- ScTa2Mg2 (space group I4/mmm): DFT-PBEsol energy of formation 0.2 eV per atom
- V3Se2Te4 (space group P3m1): HSE06+D3(BJ) (remark: doubtful: it includes the strain energy of another functional's geometry) energy of formation -0.5 eV per atom
- Cu4Ti3Mg (space group R-3m): DFT-r2SCAN energy of formation -0.1 eV per atom
- Ag8Nb (space group I4/mmm): DFT-PBEsol energy of formation 0.2 eV per atom